Computed values

ordered GeSe₀.₇₅S₀.₂₅ (P-1), point defect K_{Ge}, ordered alloy, 2i site coordinated by 1 S and 2 Se, mean distance 2.53 Å
functional: DD-RSH-CAM
remark: this method missed its lab check
most positive stable charge: 0.00 e
minimum stable charge q_min: -1 e

α-Al2O3 (R-3c), Pd on Al's site, charge 0, spin 1/2, about C1 symmetry, nucleus: Al with 6 O at 1.85 to 1.98 Å, 2.81 Å from the atom with the most spin
functional: PBEsol on HSE06 geometries
remark: the isotropic part lacks core polarization
isotropic hyperfine parameter a for ²⁷Al: -5.14 MHz
²⁷Al anisotropic hyperfine constant b (A∥ = a + 2b): 0.59 MHz

monoclinic zirconium dioxide (P2₁/c), La_{Zr}-Si_{Zr} pair, charge 0, spin 1/2, about C1 symmetry, nucleus: Zr with 7 O at 2.08 to 2.27 Å, 2.27 Å from the atom with the most spin
functional: r2SCAN on HSE06 geometries
remark: a lower, rearranged state exists; the isotropic part lacks core polarization; in a test radical the isotropic part was over 25% off the all-electron value
axial hyperfine parameter b of ⁹¹Zr (defined by A∥ = a + 2b): -0.37 MHz

rupture of the Si–O bond of Si(OH)₃-OB(OH)₂ (a molecular model of borosilicate glass) by the H₂F₃⁻ anion in water, 1 M etchant, 3 more waters treated explicitly, associative channel
functional: ωB97M-V/SMD//B3LYP-D4
remark: this method missed its lab check
gas-phase electronic term ΔE‡_gas of the Gibbs energy of activation at 25 °C: -122.6 kJ mol⁻¹
continuum solvation contribution to the Gibbs energy of activation at 25 °C: 82.8 kJ mol⁻¹
zero-point vibrational energy (ZPVE) contribution to the Gibbs energy of activation at 25 °C: 16.3 kJ mol⁻¹
thermal enthalpy contribution to the Gibbs free energy of activation at 25 °C: -2.9 kJ mol⁻¹
−TΔ‡S (25 °C): 60.7 kJ mol⁻¹

freely suspended single-layer graphene, one impact of a neutral 25 eV Ne atom, incident along the normal, aimed at a point 0.1 Å from the highest C atom, on a line that passes 0.10 Å from C at the top and 1.36 Å from C at the top, slab at 0 K
functional: r2SCAN molecular dynamics
remark: not checked against measurements; one trajectory, not a mean
number of ruptured substrate bonds in the final configuration: 0.00

sublimation 1/2 Ti2(C8H14NO2)2(OiPr)6(s) → TiC17H35NO5(g) (C8H14NO2 has SMILES COCCN=C(C)C=C(C)[O-]), molecular solid, space group P-1, 1 formula unit in the primitive cell, assumed isostructural with the zirconium analog
functional: rev-vdW-DF2
remark: this method missed its lab check on differences between like compounds
Δ_subE_ZPE: -7.9 kJ mol⁻¹

reaction Rh(EtCp)(cod)* → Rh(EtCp)* + cod* on Rh(111) precovered with 1.3 (EtCp) per nm², 1.57 nm² cell, cod: 1,5-cyclooctadiene
functional: optB88-vdW//rev-vdW-DF2
remark: the same calculation in rev-vdW-DF2 missed its lab check on clean surfaces' barriers; any barrier to entering the layer is left out; DFT didn't follow the whole path
transition-state level on the energy profile, with the gas-phase reactant as zero: -0.09 eV

β-Si3N4(0001) with 6.0 NH2 and 6.0 NH per nm², band of the C-H stretch of CH bonded to two C and Ru (the higher in wavenumber of 2 such; 2 modes per cell) at the reacting site after the step Ru(chd)(CO)3 → Ru(chd)(CO)2* + CO (chd = 1,3-cyclohexadiene), 1.5 nm² cell
functional: r2SCAN+rVV10
remark: the product may have lower forms
average bond length for the stretching mode: 1.085 Å
k∥ (Cartesian, interatomic, along the bond): 32.5 eV/Å²

quartz (silica) (P3₂21), C_{Si}-Kᵢ pair, charge 0, spin 1/2, about C1 symmetry, nucleus: K with 7 O at 2.35 to 2.80 Å and 1 C at 3.04 Å, part of the defect, 3.04 Å from the atom with the most spin
functional: HSE06
³⁹K quadrupole coupling χ = eQV_zz/h: -5.88 MHz
EFG asymmetry parameter η: 0.36
Voronoi atomic spin population ρ: 0.003 electrons
net s-electron spin within the atom's projector augmented-wave sphere: 0.001 electrons

aminated monoclinic HfO2(001), with 3.8 bridging NH2 and 3.8 bridging OH per nm², then modified (added HF: 0.9 per nm²), recoil ejection of F from the surface, F sitting 1.60 Å below the top atom, 2-fold coordinated to substrate Hf, kicked straight out along the normal, lateral cell area 1.06 nm², 0 K
functional: r2SCAN+rVV10 on r2SCAN geometries
remark: not checked against measurements
vertical dissociation energy for removing a neutral fluorine atom at fixed geometry: 7.53 eV

amorphous In-Ga oxide (In:Ga = 1:1), O atom (of a hydroxyl; neighbours Ga at 1.89 Å (which has 4 O), In at 2.16 Å (5 O), In at 2.61 Å (6 O); H at 1.040 Å; 1.04 Å from the defect) at interstitial H (charge +1; as a hydroxyl; nearest metals Ga at 2.4 Å, Ga at 2.7 Å, In at 2.8 Å, In at 2.8 Å and In at 2.8 Å), 1 eV broadening, energy scale calibrated to ZnO's measured peak
functional: r2SCAN with a full core hole
remark: such values missed their lab check; a learned potential made the glass
E_onset (O K-edge, σ = 0.25 Mb): 533.38 eV
normalized first moment of the O K-edge XAS spectrum over 528–548 eV: 539.73 eV
O K-edge XAS peak position (1st of 2 peaks): 534.6 eV
photon energy of O K-edge absorption peak 2 of 2: 540.5 eV

aqueous conversion of [RuO2(C3H3O4)(OH)(H2O)] (trigonal bipyramidal, triplet, ligand bound by 1 carboxyl O, protonated at carboxyl O) to [RuO2(C3H3O4)(OH)(H2O)] (trigonal bipyramidal, singlet, ligand bound by 1 carboxyl O, protonated at carboxyl O), ligand, in any protonation state: malonate
functional: PBE0-D3(BJ)/SMD//B3LYP-D4 with no outer waters
remark: not checked against measurements
standard free energy change ΔG° at 25 °C: 13.3 kJ mol⁻¹